Formula, Space group, Case, Functional, Remark, Result
TiAl, P4/mmm, "L10 structure, in tension along [001], other stresses relaxed", DFT (r2SCAN), not checked against measurements; in r2SCAN an instability sets in before the peak, engineering tensile strain at the peak stress 37.5 %
amorphous In-Ga mixed oxide with a molar In-to-Ga ratio of 1:1, -, "O atom (bonded to 2 In and 1 Ga; 2.95 Å from the defect) at an O vacancy holding one H (charge -1; as H on metal; the missing O was bonded to 1 In and 2 Ga; nearest metals Ga at 1.9 Å, Ga at 2.1 Å, In at 2.2 Å, In at 3.5 Å and Ga at 3.7 Å)", DFT (r2SCAN), "not checked against measurements; a learned potential made the glass; metals trap two of the electrons, and in HSE06 such forms are almost never as stable as charge +1; without the cell's charged background, about 0.2 eV higher per unit of positive charge; with the core hole its sign may differ", initial-state O 1s binding-energy shift (relative to its element's mean in the defect-free film) 0.00 eV; initial-state O 1s binding-energy shift (relative to the same atom without the defect) -0.04 eV
SiH₂Cl adsorbed on Si-terminated NbSi₂(10-12) precovered with 5.2 I per nm², -, lateral cell area: 1.53 nm², rev-vdW-DF2, this method missed its lab check on clean surfaces, "formation energy (against SiH4(g), HCl(g) and H2(g)) -1.40 eV; change in adsorption energy from the clean surface (positive if weaker) 0.39 eV"
"methylated amorphous SiO2 (a model of SiOCH), with 2.8 Si-CH3 and 1.4 OH per nm²", -, "reaction [C2H3O2]* + RuCp2 → C5H5* + [C2H3O2]Ru(C5H5) (RuCp2 = bis(cyclopentadienyl)ruthenium) at a full inhibitor layer of acetic acid (bound by AcOH + OH* → C2H3O2* + H2O; 0.7 per nm²), 1.45 nm² cell, gas at 10 Pa", transition-state theory on HSE06-D3(BJ)//r²SCAN+rVV10, "not checked against measurements; a higher saddle may lie on the way; from a constrained structure, not a true saddle; one patch of a glass that a learned potential made; the slab may have a lower form; with estimated vibrations", log10 of the rate constant of the reaction from the adsorbed state in s⁻¹ (250 °C) -24.6